{"formula": "the reaction CH3OH* → CH3O* + H* on Ir(111) precovered with 1.9 (EtCp) per nm²", "case": "1.61 nm² cell", "xc": "harmonic transition-state theory on optB88-vdW//rev-vdW-DF2", "remark": "the same calculation in rev-vdW-DF2 missed its lab check on clean surfaces' barriers; any barrier to entering the layer is left out", "log10 of the reactive sticking coefficient at 300 °C, neglecting site blocking by the layer": -3.1}
{"formula": "the reaction HCOOH* → CHOH* + O* on Ru(0001) precovered with 5.9 Cl per nm²", "case": "1.02 nm² cell", "xc": "harmonic transition-state theory on rev-vdW-DF2", "remark": "this method missed its lab check on clean surfaces' barriers; any barrier to entering the layer is left out", "log10 of the reactive sticking coefficient at 300 °C, neglecting site blocking by the layer": -7.0}
{"formula": "elementary step CH3CH2I* → C2H5* + I* on F-covered Mo(110) with 10.7 preadsorbed F atoms per nm²", "case": "periodic surface cell of 1.12 square nanometres", "xc": "harmonic transition-state theory on RPBE//rev-vdW-DF2", "remark": "the layer has a lower arrangement that the search missed; the layer rearranges into a higher form than its reference, and a lower one may exist; any barrier to entering the layer is left out; further bonds break past the saddle", "log10 of the reactive sticking coefficient at 300 °C, neglecting site blocking by the layer": -6.0}
{"formula": "elementary step CH3OH* → CH3O* + H* on Cl-covered Rh(211) with 5.6 preadsorbed Cl atoms per nm²", "case": "periodic surface cell of 1.07 square nanometres", "xc": "harmonic transition-state theory on rev-vdW-DF2", "remark": "this method missed its lab check on clean surfaces' barriers; any barrier to entering the layer is left out", "log10 of the reactive sticking coefficient at 300 °C, neglecting site blocking by the layer": -4.1}